tetragonal Mn₇Sn (space group I4/mmm) / DFT (PBEsol) (remark: not the ground state; doubtful) / ρ 8.745 g/cm³ / mean NN distance 2.433 angstrom / a-axis lattice constant 3.699 angstrom / c-axis length 13.97 angstrom / average distance from the Mn site to the atoms in its nearest-neighbour shell 2.604 angstrom
trigonal InBSb₂ (space group P3m1) / r2SCAN meta-GGA / ρ 6.101 g/cm³ / mean NN distance 2.549 angstrom / a-axis lattice constant 3.703 angstrom / c-axis length 16.92 angstrom / average distance from the Sb site to the atoms in its nearest-neighbour shell 2.507 angstrom
tetragonal CsRbRhCl₄Br₂ (space group I4̄m2) / DFT (PBEsol) / ρ 4.019 g/cm³ / mean NN distance 2.621 angstrom / a-axis lattice constant 7.306 angstrom / c-axis length 9.642 angstrom / ⟨d⟩ from the Rh site to its 6 NNs 2.364 angstrom
rhombohedral Bi₂Ga₂Se₃Te₃ (space group R3m) / r2SCAN+rVV10 / ρ 6.942 g/cm³ / mean NN distance 2.816 angstrom / a-axis lattice constant 4.057 angstrom / c-axis length 59.26 angstrom / ⟨d⟩ from the Ga site to its 6 NNs 2.792 angstrom
rhombohedral Sn₂Zn₃Se₃Te₂ (space group R3̄m) / r2SCAN meta-GGA / ρ 6.431 g/cm³ / mean NN distance 2.852 angstrom / a-axis lattice constant 4.076 angstrom / c-axis length 49.84 angstrom / ⟨d⟩ from the Zn site to its 6 NNs 2.828 angstrom
orthorhombic ZrHf₂S (space group Cmcm) / r2SCAN meta-GGA / ρ 10.49 g/cm³ / mean NN distance 2.680 angstrom / a-axis lattice constant 3.585 angstrom / unit-cell parameter b 10.11 angstrom / c-axis length 8.392 angstrom / ⟨d⟩ from the Hf site to its 3 NNs 2.703 angstrom
rhombohedral Zr₆O₃N (space group R32), R32 atomic arrangement with 50% mixed pairs / r2SCAN meta-GGA / ρ 7.020 g/cm³ / mean NN distance 2.259 angstrom / a-axis lattice constant 5.631 angstrom / c-axis length 31.50 angstrom
monoclinic CoNiAlSi₂ (space group Pm) / r2SCAN meta-GGA / ρ 5.440 g/cm³ / mean NN distance 2.265 angstrom / a-axis lattice constant 4.562 angstrom / unit-cell parameter b 7.877 angstrom / c-axis length 6.822 angstrom / β angle of the conventional unit cell 90.02 °
Re2GaC (space group C2/m) / r2SCAN meta-GGA / ρ 15.02 g/cm³ / mean NN distance 2.221 angstrom / a-axis lattice constant 13.74 angstrom / unit-cell parameter b 2.891 angstrom / c-axis length 5.088 angstrom / β angle of the conventional unit cell 96.32 °
monoclinic Y₂Ag₂ZrSnS₈ (space group C2/m) / HSE06 hybrid DFT / ρ 4.277 g/cm³ / mean NN distance 2.572 angstrom / a-axis lattice constant 13.35 angstrom / unit-cell parameter b 7.927 angstrom / c-axis length 7.675 angstrom / β angle of the conventional unit cell 124.7 °
Au3Bi (space group I4/mmm) / r2SCAN meta-GGA / ρ 16.24 g/cm³ / mean NN distance 3.062 angstrom / a-axis lattice constant 4.331 angstrom / c-axis length 8.723 angstrom / ⟨d⟩ from the Bi site to its 12 NNs 3.070 angstrom
monoclinic GaSb₃S₃Te₃ (space group Pm) / r2SCAN+D3(BJ) / ρ 5.523 g/cm³ / mean NN distance 2.689 angstrom / a-axis lattice constant 6.966 angstrom / unit-cell parameter b 3.937 angstrom / c-axis length 10.29 angstrom / β angle of the conventional unit cell 103.0 °